Relaxed structures from a DFT study of interstitial H at the 1/2⟨110⟩ 60° dislocation in Ir (Fm-3m)

They can include metastable forms and reference structures, such as a clean host or a free molecule. Learned potentials proposed many of the starting structures, and made any amorphous part.

The defect in the dipole's cell (HIr630), relaxed in PBEsol with the first 423 atoms held:
631
Lattice="41.2196 0 -0.6772 1.2199 26.5685 0.7014 0 0 8.1259" pbc="T T T"
Ir 34.02 0.874 -0.262
Ir 29.19 1.041 -0.292
Ir 24.336 1.26 -0.314
Ir 35.643 3.057 -0.193
Ir 30.854 3.17 -0.224
Ir 26.027 3.374 -0.24
Ir 32.51 5.323 -0.163
Ir 27.737 5.492 -0.171
Ir 22.82 5.698 -0.175
Ir 37.247 5.254 -0.142
Ir 34.148 7.5 -0.118
Ir 38.822 7.468 -0.115
Ir 29.502 7.641 -0.119
Ir 24.94 7.872 -0.109
Ir 20.484 8.04 -0.073
Ir 35.735 9.694 -0.085
Ir 40.367 9.702 -0.11
Ir 31.114 9.81 -0.072
Ir 26.536 10.019 -0.053
Ir 16.011 7.983 0.024
Ir 21.998 10.23 -0.01
Ir 32.693 11.983 -0.032
Ir 28.119 12.183 -0.007
Ir 23.564 12.403 0.025
Ir 34.266 14.157 0.003
Ir 29.71 14.351 0.036
Ir 17.475 10.246 0.074
Ir 19.005 12.484 0.07
Ir 25.146 14.57 0.064
Ir 15.953 14.682 0.139
Ir 20.551 14.695 0.09
Ir 31.289 16.51 0.081
Ir 26.728 16.74 0.107
Ir 22.118 16.889 0.12
Ir 32.864 18.65 0.14
Ir 12.946 10.178 0.213
Ir 14.444 12.432 0.158
Ir 28.342 18.902 0.157
Ir 23.715 19.074 0.159
Ir 30.177 21.048 0.21
Ir 25.382 21.24 0.206
Ir 11.497 7.925 0.259
Ir 9.859 12.287 0.304
Ir 31.897 23.159 0.285
Ir 27.056 23.379 0.269
Ir 28.732 25.497 0.338
Ir 23.893 25.694 0.313
Ir 8.376 9.992 0.387
Ir 33.594 25.281 0.363
Ir 2.274 7.549 0.544
Ir 6.922 7.704 0.468
Ir 0.762 5.301 0.563
Ir 5.506 5.436 0.586
Ir 8.803 3.365 0.669
Ir 10.305 5.602 0.677
Ir 12.145 1.304 0.775
Ir 17.028 1.386 0.948
Ir 13.699 3.519 0.879
Ir 21.9 1.357 1.022
Ir 18.641 3.585 1.041
Ir 31.609 0.943 1.074
Ir 26.766 1.15 1.052
Ir 33.252 3.097 1.143
Ir 28.447 3.265 1.122
Ir 23.597 3.489 1.104
Ir 15.245 5.711 1.092
Ir 34.88 5.274 1.2
Ir 39.614 5.263 1.228
Ir 30.131 5.398 1.186
Ir 25.317 5.599 1.183
Ir 20.22 5.746 1.175
Ir 36.484 7.469 1.239
Ir 41.159 7.496 1.235
Ir 31.819 7.558 1.235
Ir 27.206 7.746 1.238
Ir 18.258 8.008 1.315
Ir 22.705 7.995 1.259
Ir 33.421 9.737 1.276
Ir 38.051 9.682 1.26
Ir 28.818 9.905 1.289
Ir 24.265 10.141 1.319
Ir 34.992 11.925 1.309
Ir 30.401 12.073 1.334
Ir 19.733 10.259 1.379
Ir 25.842 12.299 1.363
Ir 21.284 12.469 1.398
Ir 31.987 14.239 1.375
Ir 27.432 14.466 1.405
Ir 22.851 14.649 1.43
Ir 33.558 16.403 1.414
Ir 13.752 7.978 1.495
Ir 15.216 10.219 1.49
Ir 16.726 12.467 1.462
Ir 13.652 14.636 1.533
Ir 18.251 14.704 1.465
Ir 29.015 16.632 1.451
Ir 24.428 16.827 1.468
Ir 15.171 16.891 1.512
Ir 19.802 16.921 1.481
Ir 30.62 18.785 1.506
Ir 26.037 19 1.513
Ir 16.707 19.131 1.51
Ir 21.382 19.122 1.511
Ir 13.537 21.285 1.504
Ir 18.272 21.353 1.531
Ir 15.081 23.522 1.514
Ir 12.154 12.372 1.579
Ir 32.638 20.94 1.566
Ir 27.77 21.151 1.564
Ir 23.007 21.306 1.554
Ir 29.471 23.274 1.63
Ir 24.653 23.467 1.613
Ir 19.867 23.557 1.579
Ir 16.652 25.742 1.564
Ir 21.483 25.749 1.647
Ir 9.222 7.81 1.74
Ir 10.664 10.097 1.656
Ir 31.159 25.386 1.703
Ir 26.309 25.604 1.682
Ir 6.079 9.893 1.807
Ir 3.131 5.362 1.928
Ir 4.603 7.618 1.871
Ir 7.892 5.521 1.958
Ir 9.719 1.218 2.072
Ir 11.224 3.461 2.081
Ir 14.583 1.353 2.225
Ir 19.468 1.397 2.347
Ir 16.165 3.555 2.34
Ir 12.782 5.647 2.277
Ir 34.02 0.874 2.447
Ir 29.19 1.041 2.416
Ir 24.336 1.26 2.395
Ir 21.138 3.581 2.435
Ir 35.643 3.057 2.515
Ir 30.854 3.17 2.485
Ir 26.027 3.374 2.469
Ir 32.51 5.323 2.546
Ir 27.737 5.492 2.538
Ir 17.706 5.741 2.507
Ir 22.82 5.698 2.534
Ir 37.247 5.254 2.567
Ir 34.148 7.5 2.59
Ir 38.822 7.468 2.594
Ir 29.502 7.641 2.589
Ir 24.94 7.872 2.6
Ir 20.484 8.04 2.636
Ir 35.735 9.694 2.624
Ir 40.367 9.702 2.598
Ir 31.114 9.81 2.636
Ir 16.011 7.983 2.732
Ir 26.536 10.019 2.656
Ir 21.998 10.23 2.698
Ir 32.693 11.983 2.677
Ir 28.119 12.183 2.702
Ir 23.564 12.403 2.733
Ir 34.266 14.157 2.712
Ir 29.71 14.351 2.745
Ir 17.475 10.246 2.783
Ir 19.005 12.484 2.778
Ir 25.146 14.57 2.772
Ir 15.953 14.682 2.848
Ir 20.551 14.695 2.799
Ir 31.289 16.51 2.79
Ir 26.728 16.74 2.816
Ir 17.486 16.921 2.847
Ir 22.118 16.889 2.828
Ir 32.864 18.65 2.849
Ir 12.946 10.178 2.922
Ir 14.444 12.432 2.867
Ir 12.857 16.839 2.896
Ir 28.342 18.902 2.866
Ir 14.371 19.093 2.871
Ir 19.045 19.142 2.863
Ir 23.715 19.074 2.867
Ir 30.177 21.048 2.919
Ir 25.382 21.24 2.915
Ir 15.905 21.333 2.87
Ir 20.639 21.343 2.898
Ir 17.475 23.554 2.904
Ir 14.233 25.7 2.857
Ir 11.497 7.925 2.968
Ir 9.859 12.287 3.013
Ir 31.897 23.159 2.993
Ir 27.056 23.379 2.977
Ir 22.258 23.529 2.953
Ir 28.732 25.497 3.046
Ir 23.893 25.694 3.022
Ir 19.07 25.762 2.969
Ir 8.376 9.992 3.096
Ir 33.594 25.281 3.072
Ir 6.922 7.704 3.177
Ir 0.762 5.301 3.272
Ir 5.506 5.436 3.295
Ir 2.274 7.549 3.253
Ir 8.803 3.365 3.377
Ir 10.305 5.602 3.386
Ir 12.145 1.304 3.484
Ir 13.699 3.519 3.587
Ir 17.028 1.386 3.657
Ir 21.9 1.357 3.731
Ir 18.641 3.585 3.749
Ir 31.609 0.943 3.783
Ir 26.766 1.15 3.761
Ir 28.447 3.265 3.831
Ir 23.597 3.489 3.813
Ir 15.245 5.711 3.801
Ir 33.252 3.097 3.852
Ir 34.88 5.274 3.908
Ir 39.614 5.263 3.937
Ir 30.131 5.398 3.894
Ir 25.317 5.599 3.892
Ir 20.22 5.746 3.883
Ir 36.484 7.469 3.947
Ir 41.159 7.496 3.944
Ir 31.819 7.558 3.943
Ir 27.206 7.746 3.947
Ir 18.258 8.008 4.023
Ir 22.705 7.995 3.968
Ir 33.421 9.737 3.985
Ir 38.051 9.682 3.968
Ir 28.818 9.905 3.998
Ir 24.265 10.141 4.028
Ir 34.992 11.925 4.018
Ir 30.401 12.073 4.043
Ir 19.733 10.259 4.088
Ir 25.842 12.299 4.071
Ir 21.284 12.469 4.106
Ir 31.987 14.239 4.084
Ir 27.432 14.466 4.114
Ir 22.851 14.649 4.139
Ir 33.558 16.403 4.122
Ir 13.752 7.978 4.203
Ir 15.216 10.219 4.199
Ir 16.726 12.467 4.17
Ir 13.652 14.636 4.241
Ir 18.251 14.704 4.174
Ir 29.015 16.632 4.16
Ir 24.428 16.827 4.177
Ir 15.171 16.891 4.221
Ir 19.802 16.921 4.19
Ir 30.62 18.785 4.215
Ir 26.037 19 4.222
Ir 16.707 19.132 4.218
Ir 21.382 19.122 4.219
Ir 13.537 21.285 4.213
Ir 18.272 21.353 4.239
Ir 15.081 23.522 4.222
Ir 12.154 12.372 4.288
Ir 32.638 20.94 4.275
Ir 27.77 21.151 4.273
Ir 23.007 21.306 4.263
Ir 29.471 23.274 4.339
Ir 24.653 23.467 4.322
Ir 19.867 23.557 4.287
Ir 16.652 25.742 4.273
Ir 9.222 7.81 4.449
Ir 10.664 10.097 4.365
Ir 31.159 25.386 4.411
Ir 26.309 25.604 4.39
Ir 21.483 25.749 4.355
Ir 6.079 9.893 4.516
Ir 3.131 5.362 4.637
Ir 4.603 7.618 4.579
Ir 7.892 5.521 4.667
Ir 9.719 1.218 4.78
Ir 11.224 3.461 4.79
Ir 14.583 1.353 4.933
Ir 16.165 3.555 5.048
Ir 12.782 5.647 4.985
Ir 29.19 1.041 5.125
Ir 24.336 1.26 5.103
Ir 19.468 1.397 5.056
Ir 21.138 3.581 5.144
Ir 34.02 0.874 5.156
Ir 35.643 3.057 5.224
Ir 30.854 3.17 5.194
Ir 26.027 3.374 5.178
Ir 27.737 5.492 5.246
Ir 17.706 5.741 5.216
Ir 22.82 5.698 5.243
Ir 32.51 5.323 5.254
Ir 37.247 5.254 5.275
Ir 34.148 7.5 5.299
Ir 38.822 7.468 5.302
Ir 29.502 7.641 5.298
Ir 24.94 7.872 5.308
Ir 20.484 8.04 5.344
Ir 35.735 9.694 5.333
Ir 40.367 9.702 5.307
Ir 31.114 9.81 5.345
Ir 16.011 7.983 5.441
Ir 26.536 10.019 5.365
Ir 21.998 10.23 5.407
Ir 32.693 11.983 5.385
Ir 28.119 12.183 5.411
Ir 23.564 12.403 5.442
Ir 34.266 14.157 5.42
Ir 17.475 10.246 5.492
Ir 19.005 12.484 5.487
Ir 29.71 14.351 5.454
Ir 25.146 14.57 5.481
Ir 20.551 14.695 5.508
Ir 31.289 16.51 5.499
Ir 26.728 16.74 5.525
Ir 22.118 16.889 5.537
Ir 12.946 10.178 5.63
Ir 14.444 12.432 5.576
Ir 15.953 14.682 5.556
Ir 12.857 16.839 5.605
Ir 17.486 16.921 5.556
Ir 32.864 18.65 5.557
Ir 28.342 18.902 5.574
Ir 14.371 19.093 5.58
Ir 19.045 19.142 5.572
Ir 23.715 19.074 5.576
Ir 30.177 21.048 5.628
Ir 25.382 21.24 5.623
Ir 15.905 21.333 5.579
Ir 20.639 21.343 5.607
Ir 17.475 23.554 5.613
Ir 14.233 25.7 5.565
Ir 11.497 7.925 5.676
Ir 9.859 12.287 5.722
Ir 31.897 23.159 5.702
Ir 27.056 23.379 5.686
Ir 22.258 23.529 5.662
Ir 23.893 25.694 5.73
Ir 19.07 25.762 5.678
Ir 8.376 9.992 5.804
Ir 33.594 25.281 5.78
Ir 28.732 25.497 5.755
Ir 6.922 7.704 5.885
Ir 0.762 5.301 5.981
Ir 5.506 5.436 6.003
Ir 2.274 7.549 5.961
Ir 8.803 3.365 6.086
Ir 10.305 5.602 6.094
Ir 12.145 1.304 6.192
Ir 13.699 3.519 6.296
Ir 17.028 1.386 6.366
Ir 21.9 1.357 6.439
Ir 31.609 0.943 6.492
Ir 26.766 1.15 6.47
Ir 28.447 3.265 6.539
Ir 23.597 3.489 6.521
Ir 18.641 3.585 6.458
Ir 15.245 5.711 6.509
Ir 33.252 3.097 6.561
Ir 34.88 5.274 6.617
Ir 39.614 5.263 6.645
Ir 30.131 5.398 6.603
Ir 25.317 5.599 6.6
Ir 20.22 5.746 6.592
Ir 36.484 7.469 6.656
Ir 41.159 7.496 6.652
Ir 31.819 7.558 6.652
Ir 27.206 7.746 6.655
Ir 18.258 8.008 6.732
Ir 22.705 7.995 6.677
Ir 33.421 9.737 6.694
Ir 38.051 9.682 6.677
Ir 28.818 9.905 6.707
Ir 24.265 10.141 6.737
Ir 34.992 11.925 6.726
Ir 19.733 10.259 6.796
Ir 30.401 12.073 6.752
Ir 25.842 12.299 6.78
Ir 21.284 12.469 6.815
Ir 31.987 14.239 6.792
Ir 27.432 14.466 6.823
Ir 22.851 14.649 6.848
Ir 33.558 16.403 6.831
Ir 13.752 7.978 6.912
Ir 15.216 10.219 6.908
Ir 16.726 12.467 6.879
Ir 18.251 14.704 6.882
Ir 29.015 16.632 6.869
Ir 24.428 16.827 6.886
Ir 15.171 16.891 6.929
Ir 19.802 16.921 6.899
Ir 30.62 18.785 6.923
Ir 26.037 19 6.931
Ir 16.707 19.132 6.927
Ir 21.382 19.122 6.928
Ir 13.537 21.285 6.922
Ir 18.272 21.353 6.948
Ir 15.081 23.522 6.931
Ir 12.154 12.372 6.997
Ir 13.652 14.636 6.95
Ir 32.638 20.94 6.983
Ir 27.77 21.151 6.981
Ir 23.007 21.306 6.971
Ir 29.471 23.274 7.048
Ir 24.653 23.467 7.03
Ir 19.867 23.557 6.996
Ir 16.652 25.742 6.982
Ir 10.664 10.097 7.074
Ir 31.159 25.386 7.12
Ir 26.309 25.604 7.099
Ir 21.483 25.749 7.064
Ir 9.222 7.81 7.158
Ir 6.079 9.893 7.224
Ir 3.131 5.362 7.346
Ir 4.603 7.618 7.288
Ir 7.892 5.521 7.376
Ir 9.719 1.218 7.489
Ir 11.224 3.461 7.498
Ir 14.583 1.353 7.642
Ir 12.782 5.647 7.694
Ir 19.468 1.397 7.765
Ir 16.165 3.555 7.757
Ir 21.138 3.581 7.852
Ir 17.706 5.741 7.925
Ir 12.857 16.839 8.313
Ir 17.486 16.921 8.265
Ir 14.371 19.093 8.289
Ir 19.045 19.142 8.28
Ir 15.905 21.333 8.287
Ir 20.639 21.343 8.316
Ir 17.475 23.554 8.321
Ir 14.233 25.7 8.274
Ir 22.258 23.529 8.371
Ir 19.07 25.762 8.387
Ir 38.84 0.859 -0.214
Ir 40.432 3.061 -0.129
Ir 37.292 11.902 -0.064
Ir 38.826 14.132 -0.055
Ir 40.342 16.376 -0.076
Ir 41.807 18.633 -0.056
Ir 35.823 16.351 0.027
Ir 37.309 18.575 0.085
Ir 11.352 14.569 0.232
Ir 35.2 20.875 0.21
Ir 40.171 20.877 0.211
Ir 36.812 23.02 0.325
Ir 5.27 12.09 0.448
Ir 6.762 14.384 0.363
Ir 3.667 16.477 0.444
Ir 41.717 23.08 0.37
Ir 38.448 25.22 0.404
Ir 3.774 9.811 0.503
Ir 2.174 14.212 0.514
Ir 2.459 0.937 0.617
Ir 3.993 3.187 0.612
Ir 0.671 11.951 0.553
Ir 7.294 1.124 0.684
H 2.471 20.671 0.868
Ir 36.427 0.851 1.109
Ir 38.033 3.051 1.179
Ir 39.591 11.912 1.265
Ir 36.546 14.122 1.333
Ir 41.105 14.157 1.253
Ir 38.083 16.351 1.337
Ir 2.133 25.242 1.299
Ir 39.547 18.613 1.389
Ir 5.503 23.214 1.429
Ir 6.997 25.456 1.399
Ir 35.088 18.573 1.472
Ir 12.039 19.034 1.537
Ir 8.811 21.143 1.506
Ir 10.3 23.39 1.469
Ir 11.822 25.631 1.458
Ir 9.055 14.484 1.648
Ir 10.548 16.767 1.586
Ir 7.402 18.868 1.625
Ir 4.137 20.946 1.551
Ir 37.743 20.856 1.565
Ir 7.565 12.187 1.735
Ir 5.954 16.579 1.71
Ir 39.284 23.047 1.703
Ir 34.334 23.055 1.652
Ir 36.019 25.223 1.736
Ir 4.469 14.289 1.793
Ir 40.887 25.246 1.794
Ir 0.05 0.869 1.913
Ir 1.601 3.112 1.939
Ir 1.462 9.747 1.895
Ir 2.972 12.011 1.86
Ir 1.384 16.405 1.888
Ir 2.838 18.628 1.855
Ir 4.871 1.027 2.007
Ir 6.397 3.273 1.994
Ir 1.386 20.941 2.322
Ir 38.84 0.86 2.494
Ir 40.431 3.062 2.58
Ir 37.292 11.901 2.645
Ir 40.342 16.376 2.633
Ir 41.806 18.633 2.648
Ir 38.826 14.13 2.654
Ir 35.823 16.351 2.736
Ir 3.069 23.072 2.737
Ir 4.556 25.341 2.718
Ir 37.31 18.575 2.793
Ir 7.902 23.307 2.804
Ir 12.692 23.465 2.842
Ir 9.412 25.547 2.782
Ir 11.352 14.569 2.941
Ir 9.716 18.959 2.926
Ir 35.2 20.876 2.919
Ir 40.193 20.878 2.922
Ir 6.47 21.049 2.891
Ir 11.177 21.22 2.862
Ir 8.246 16.68 2.995
Ir 36.811 23.022 3.033
Ir 6.762 14.384 3.072
Ir 5.104 18.773 3.061
Ir 41.725 23.083 3.083
Ir 38.448 25.221 3.111
Ir 3.774 9.811 3.212
Ir 5.271 12.09 3.156
Ir 2.174 14.21 3.224
Ir 3.669 16.472 3.156
Ir 2.46 0.937 3.325
Ir 3.994 3.187 3.321
Ir 0.672 11.952 3.261
Ir 7.292 1.123 3.393
Ir 36.427 0.851 3.818
Ir 38.033 3.052 3.887
Ir 39.591 11.913 3.974
Ir 36.546 14.122 4.042
Ir 41.105 14.158 3.962
Ir 38.084 16.352 4.045
Ir 2.133 25.246 4.005
Ir 39.547 18.614 4.097
Ir 5.494 23.209 4.135
Ir 6.994 25.455 4.108
Ir 35.088 18.573 4.181
Ir 12.04 19.034 4.246
Ir 4.061 20.948 4.23
Ir 8.817 21.142 4.221
Ir 10.301 23.391 4.178
Ir 11.822 25.631 4.167
Ir 10.548 16.767 4.295
Ir 7.403 18.869 4.336
Ir 37.73 20.857 4.269
Ir 7.566 12.186 4.443
Ir 9.055 14.483 4.357
Ir 5.955 16.579 4.419
Ir 39.277 23.049 4.408
Ir 34.333 23.056 4.361
Ir 36.019 25.223 4.446
Ir 4.469 14.29 4.503
Ir 40.881 25.251 4.5
Ir 0.051 0.868 4.622
Ir 1.601 3.113 4.648
Ir 1.462 9.747 4.604
Ir 2.973 12.01 4.569
Ir 1.385 16.408 4.596
Ir 2.834 18.65 4.553
Ir 4.87 1.026 4.716
Ir 6.396 3.273 4.702
Ir 1.416 20.939 4.986
Ir 38.84 0.861 5.204
Ir 40.432 3.061 5.288
Ir 40.343 16.38 5.341
Ir 37.293 11.902 5.353
Ir 38.826 14.132 5.362
Ir 35.823 16.351 5.445
Ir 41.806 18.657 5.36
Ir 3.063 23.063 5.448
Ir 4.555 25.341 5.426
Ir 37.309 18.575 5.501
Ir 7.899 23.306 5.511
Ir 9.411 25.547 5.491
Ir 11.352 14.569 5.649
Ir 9.716 18.96 5.636
Ir 35.197 20.876 5.628
Ir 40.166 20.879 5.622
Ir 6.44 21.054 5.584
Ir 11.18 21.221 5.571
Ir 12.693 23.465 5.551
Ir 8.246 16.68 5.704
Ir 36.811 23.02 5.742
Ir 6.763 14.382 5.78
Ir 5.102 18.768 5.769
Ir 41.711 23.086 5.783
Ir 38.448 25.221 5.821
Ir 3.774 9.811 5.92
Ir 5.271 12.089 5.865
Ir 2.173 14.211 5.933
Ir 3.667 16.477 5.861
Ir 2.46 0.936 6.034
Ir 3.993 3.187 6.03
Ir 0.672 11.952 5.97
Ir 7.292 1.123 6.101
Ir 36.427 0.851 6.526
Ir 38.034 3.051 6.596
Ir 39.591 11.913 6.682
Ir 41.105 14.159 6.669
Ir 2.131 25.243 6.715
Ir 36.547 14.123 6.751
Ir 38.084 16.352 6.754
Ir 39.547 18.616 6.806
Ir 5.493 23.208 6.846
Ir 6.994 25.454 6.816
Ir 35.088 18.573 6.89
Ir 4.067 20.948 6.93
Ir 8.808 21.143 6.925
Ir 10.3 23.39 6.887
Ir 11.822 25.631 6.875
Ir 10.548 16.767 7.003
Ir 7.403 18.868 7.043
Ir 12.04 19.034 6.955
Ir 37.741 20.856 6.981
Ir 9.056 14.483 7.065
Ir 5.954 16.578 7.126
Ir 39.284 23.048 7.119
Ir 34.335 23.056 7.07
Ir 7.565 12.187 7.152
Ir 4.468 14.29 7.21
Ir 36.019 25.222 7.155
Ir 40.887 25.246 7.211
Ir 0.05 0.869 7.331
Ir 1.462 9.747 7.312
Ir 2.973 12.011 7.277
Ir 1.384 16.41 7.303
Ir 2.837 18.642 7.254
Ir 4.87 1.026 7.424
Ir 1.601 3.112 7.356
Ir 6.396 3.273 7.411
Ir 1.365 20.921 7.64
Ir 3.064 23.077 8.143
Ir 4.556 25.34 8.136
Ir 7.901 23.306 8.219
Ir 9.412 25.547 8.2
Ir 9.715 18.959 8.344
Ir 6.447 21.052 8.292
Ir 11.177 21.22 8.279
Ir 12.692 23.465 8.259
Ir 8.246 16.68 8.412
Ir 5.103 18.766 8.472
